GGA-PBEsol gives Ti2SiGe [Pmmm, #47] (-0.5% (001) biaxial strain) a longest Si bond length in the first coordination shell of 2.886 Å and a (001) out-of-plane strain of 0.775 %.
DFT-LDA gives Ge3Si5 [Amm2, #38] (under uniaxial strain of -0.8% in the [010] direction) a longest Si bond length in the first coordination shell of 2.381 Å and an average lateral strain of 0.168 %.